r²SCAN predicts that ordered AlAs0.5P0.5 in P4/mmm, tetragonal has a cell volume per atom of 17.1 Å3/atom. PET-OMAD-S+D3(BJ) (machine-learned potential) predicts that Rb2PbCd2Se4 in C2/m, monoclinic has a cell volume per atom of 28.5 Å3/atom.